1. YRh2Zn3 in P6/mmm: r²SCAN+rVV10 atomic volume 16 Å³ per atom
2. Mg4Pt2GaSn in #187, uniaxially strained by -0.5% along [1-100]: DFT-PBEsol calculated band gap 0.0 eV
3. Mn2Rh3Sb in #164: DFT-PBEsol ΔHf -0.2 eV atom⁻¹
4. hexagonal CrSi2, +1% axial strain along [0001] at fixed cross-section: DFT-r2SCAN energy relative to the unstrained structure 1.597 meV per atom, axial stress under uniaxial loading (tensile positive) 4.368 GPa